Crystal, Space group, System, Theory, Remark, Result
ZnCu2O4, I41/amd, -, r2SCAN with spin–orbit coupling, "The undoped crystal's own electrons and holes change the coefficient by 10 μV/K or more up to 10¹⁹ per cm³ at 600 K and up to 10²⁰ at 900 K, and the second set's often at heavier doping and lower temperature too. Those values, of which some even have their sign reversed, hang on the gap, and on giving electrons and holes the same relaxation time. r2SCAN usually makes a gap too narrow. HSE06 gives these bands a gap of 2.26 eV", undoped conductivity over relaxation time (300 K) 4e-05 ×10¹⁸ per Ω m s; undoped conductivity over relaxation time (600 K) 0.062 ×10¹⁸ per Ω m s; undoped conductivity over relaxation time (900 K) 0.85 ×10¹⁸ per Ω m s
Cd2Mn3O8, C2/m, -, r2SCAN+U, -, calculated band gap 1.80 eV
GaBr2, Pnna, -, r2SCAN+rVV10, -, volume 30.6 Å³ per atom
CrNiAg2F7 weberite, -, calculated at 300 K, r2SCAN+U, -, lattice thermal conductivity (a) 1.3 W/(m K); lattice thermal conductivity (b) 1.3 W/(m K); lattice thermal conductivity (c) 1.2 W/(m K)
GaAgSiS4, I-4, -, r2SCAN meta-GGA, signs depend on the cell's orientation, ions' part of the Pockels coefficient (r41) 1.68 pm/V; ions' part of the Pockels coefficient (r63) 1.00 pm/V; ions' part of the Pockels coefficient (r13) 0.35 pm/V; ions' part of the Pockels coefficient (r51) 0.54 pm/V
BaZnO2, Cmcm, electrons, r2SCAN with spin–orbit coupling, -, Seebeck coefficient at 900 K (doping 1e+18 per cm³) -509 μV/K; Seebeck coefficient at 900 K (doping 1e+19 per cm³) -314 μV/K; Seebeck coefficient at 900 K (doping 1e+20 per cm³) -140 μV/K
Na2GeTeO6, P-31c, calculated at 600 K, r2SCAN meta-GGA, -, lattice thermal conductivity 3.9 W/(m K); isotopically pure lattice thermal conductivity 3.9 W/(m K); lattice thermal conductivity in 100 nm grains 3.2 W/(m K); lattice thermal diffusivity 1.2 mm²/s; isochoric heat capacity 3.18 MJ/(m³ K); heat capacity weighted anharmonic linewidth percent of frequency 3.2
SrDy2S4, Pnma, -, r2SCAN meta-GGA, -, vibrational free energy (50 K) 32 meV/atom; vibrational free energy (100 K) 28 meV/atom; vibrational free energy (200 K) 9 meV/atom; vibrational free energy (298 K) -20 meV/atom; vibrational free energy (600 K) -154 meV/atom; vibrational free energy (1000 K) -390 meV/atom
In2Ca3P4, Pnnm, mobile holes (h⁺), r2SCAN with spin–orbit coupling, -, "highest power factor over relaxation time (with a coefficient of at least 100 microvolt per K, 300 K) 2.9 ×10¹⁰ W/(m K² s); highest power factor over relaxation time (with a coefficient of at least 100 microvolt per K, 600 K) 14 ×10¹⁰ W/(m K² s)"
BiAlO3, Pmc21, at 300 K, r2SCAN meta-GGA, -, cubic forces at classical thermal displacements percent of harmonic 13; four phonon percent of heat carrying phonons scattering 18; tunnelling percent of conductivity 11
FeSi, Pm-3m, -, r2SCAN with spin–orbit coupling, "The undoped crystal's own electrons and holes change the coefficient by 10 μV/K or more up to 10²¹ per cm³ at 300 K, up to 10²¹ at 600 K and up to 10²¹ at 900 K, and the second set's often at heavier doping and lower temperature too. Those values hang on the overlap, and on giving electrons and holes the same relaxation time", undoped conductivity over relaxation time (300 K) 110 ×10¹⁸ per Ω m s; undoped conductivity over relaxation time (600 K) 140 ×10¹⁸ per Ω m s; undoped conductivity over relaxation time (900 K) 160 ×10¹⁸ per Ω m s
Zn7P10, Fdd2, -, r2SCAN with spin–orbit coupling, -, undoped Seebeck coefficient (900 K) -431 μV/K
PdTa2Se2S4, C2/m, -, r2SCAN with spin–orbit coupling, "The undoped crystal's own electrons and holes change the coefficient by 10 μV/K or more up to 10²⁰ per cm³ at 300 K, up to 10²⁰ at 600 K and up to 10²¹ at 900 K, and the second set's often at heavier doping and lower temperature too. Those values, of which some even have their sign reversed, hang on the overlap, and on giving electrons and holes the same relaxation time. r2SCAN can close a real gap. HSE06 gives these bands no gap", "undoped Seebeck coefficient (best conducting, 300 K) -19 μV/K; undoped Seebeck coefficient (best conducting, 600 K) -20 μV/K; undoped Seebeck coefficient (best conducting, 900 K) -18 μV/K; undoped Seebeck coefficient (second, 300 K) -19 μV/K; undoped Seebeck coefficient (second, 600 K) -31 μV/K; undoped Seebeck coefficient (second, 900 K) -40 μV/K"
Zn3Te2Se, Cc, -, r2SCAN with spin–orbit coupling, -, "undoped conductivity over relaxation time (best conducting, 900 K) 0.00028 ×10¹⁸ per Ω m s; undoped conductivity over relaxation time (second, 900 K) 0.00026 ×10¹⁸ per Ω m s; undoped conductivity over relaxation time (third, 900 K) 0.00026 ×10¹⁸ per Ω m s"
PtMg2Si, P63/mmc, electron transport, r2SCAN with spin–orbit coupling, "The undoped crystal's own electrons and holes change the coefficient by 10 μV/K or more up to 10²¹ per cm³ at 300 K, up to 10²¹ at 600 K and up to 10²¹ at 900 K, and the second set's often at heavier doping and lower temperature too. Those values, of which some even have their sign reversed, hang on the overlap, and on giving electrons and holes the same relaxation time. HSE06 gives these bands no gap", Seebeck coefficient at 600 K (doping 1e+18 per cm³) 2 μV/K; Seebeck coefficient at 600 K (doping 1e+19 per cm³) 2 μV/K; Seebeck coefficient at 600 K (doping 1e+20 per cm³) 2 μV/K; Seebeck coefficient at 600 K (doping 1e+21 per cm³) 0 μV/K
C16H14CdN6S4, P-1, mobile holes (h⁺), HSE06 with spin–orbit coupling, "The holes are so heavy that they may hop rather than move in bands, which the calculation assumes", highest power factor over relaxation time (300 K) 4.0 ×10¹⁰ W/(m K² s); highest power factor over relaxation time (600 K) 5.2 ×10¹⁰ W/(m K² s); highest power factor over relaxation time (900 K) 5.2 ×10¹⁰ W/(m K² s)
β-BaB4O7, -, electron transport, r2SCAN with spin–orbit coupling, -, Seebeck coefficient at 300 K (doping 1e+18 per cm³) -622 μV/K; Seebeck coefficient at 300 K (doping 1e+19 per cm³) -424 μV/K; Seebeck coefficient at 300 K (doping 1e+20 per cm³) -234 μV/K; Seebeck coefficient at 300 K (doping 1e+21 per cm³) -72 μV/K
Nb2Li2SeS3, P3m1, calculated at 300 K, r2SCAN meta-GGA, -, median speed (heat carriers along the best direction) 2.5 km/s; median lifetime (heat carriers along the best direction) 10 ps
In2CaS4, Cccm, electron transport, HSE06 with spin–orbit coupling, -, Seebeck coefficient at 900 K (doping 1e+18 per cm³) -636 μV/K; Seebeck coefficient at 900 K (doping 1e+19 per cm³) -440 μV/K; Seebeck coefficient at 900 K (doping 1e+20 per cm³) -259 μV/K; Seebeck coefficient at 900 K (doping 1e+21 per cm³) -100 μV/K
SnZnTeO6, P321, calculated at 300 K, r2SCAN meta-GGA, -, lattice thermal conductivity 5.5 W/(m K); isotopically pure lattice thermal conductivity 5.6 W/(m K); lattice thermal conductivity in 100 nm grains 3.4 W/(m K); lattice thermal diffusivity 2.1 mm²/s; isochoric heat capacity 2.64 MJ/(m³ K); heat capacity weighted anharmonic linewidth percent of frequency 1.5
CaSc2Te4, P2/m, holes, HSE06 with spin–orbit coupling, -, Seebeck coefficient at 600 K (doping 1e+18 per cm³) 425 μV/K; Seebeck coefficient at 600 K (doping 1e+19 per cm³) 250 μV/K; Seebeck coefficient at 600 K (doping 1e+20 per cm³) 114 μV/K
PtCuO2, Pmna, -, r2SCAN meta-GGA, -, rms displacement along one axis at 298 K (Cu) 0.078 Å; rms displacement along one axis at 298 K (Pt) 0.061 Å; rms displacement along one axis at 298 K (O) 0.073 Å
RhTe6I3, R-3c, -, r2SCAN and r2SCAN+rVV10, -, electronic permittivity 12.3; ionic permittivity 11.3; refractive index 3.51; birefringence 0.954; reflectance below the gap 0.310; electronic polarisability 64.8 Å³ per formula unit
SnMgAg2S4, I-4, electron transport, HSE06 with spin–orbit coupling, -, highest power factor over relaxation time (300 K) 1.9 ×10¹⁰ W/(m K² s); highest power factor over relaxation time (600 K) 5.1 ×10¹⁰ W/(m K² s); highest power factor over relaxation time (900 K) 9.0 ×10¹⁰ W/(m K² s)